Calculated properties

1. Ho4Ir7Ge6 (Im-3m): r2SCAN mean Bader basin volume (Ho) 14.0 Å³, mean Bader basin volume (Ir) 19.9 Å³, mean Bader basin volume (Ge) 15.6 Å³
2. IrMnCrTi (F-43m): r2SCAN mean Bader basin volume (Ti) 9.5 Å³, mean Bader basin volume (Cr) 12.7 Å³, mean Bader basin volume (Mn) 11.5 Å³, mean Bader basin volume (Ir) 23.5 Å³
3. MgZrCo (Cmcm): r2SCAN mean Bader basin volume (Mg) 17.2 Å³, mean Bader basin volume (Zr) 16.6 Å³, mean Bader basin volume (Co) 21.9 Å³
4. NiSmGe3 (Cmmm): r2SCAN mean Bader basin volume (Sm) 18.4 Å³, mean Bader basin volume (Ni) 14.0 Å³, mean Bader basin volume (Ge) 19.7 Å³